Compound & Space group & System & Functional & Remark & Result \\
\hline
InAl$_{4}$N$_{4}$As & I$\bar{4}$, tetragonal & - & r²SCAN & - & hole effective mass (harmonic mean over directions) 1.896 m_e \\
Ag$_{4}$Al$_{3}$GaSe$_{8}$ (silver aluminum gallium selenide) & P1, triclinic & - & HSE & - & hole effective mass (harmonic mean over directions) 0.474 m_e; energy relative to the composition-weighted average of AgAlSe$_{2}$ and AgGaSe$_{2}$ in their Pna21 forms 0.568 meV atom⁻¹ \\
MgBrAt & C2/m & sheet, 1 layer & DFT-LDA & doubtful & hole effective mass (harmonic mean over directions) 0.411 m_e \\
SnSSe & C2/c, monoclinic & 2D sheet, 3 monolayers & DFT-LDA & - & hole effective mass (harmonic mean over directions) 0.444 m_e \\